Compound, Symmetry, System, Method, Theoretical bandgap [eV]
AuIn4Sb, R-3m, -, hybrid DFT (HSE06), 0.00
MgPd₃, "Pmmn, #59", -, hybrid DFT (HSE06), 0.00
NiPdB, "P4/mbm, #127", 1 + 1 superlattice, hybrid DFT (HSE06), 0.00
AlGaTe₂, "P4/mmm, #123", 1 + 1 superlattice, hybrid DFT (HSE06), 0.00
MnFeIr₄Co₂, "Pmmm, #47", 1 + 1 superlattice, HISS, 0.00
Po₃Bi₂, -, "nanosheet, two layers, parallel, Po over Po", HSE06+D3, 0.49
SrCaAgMg, "P1̄, #2", 2 + 2 superlattice, hybrid DFT (HSE06), 0.00
Cu₂C₂N₂SeS, "Pm, #6", 3 + 3 superlattice, RS-DDH, 3.87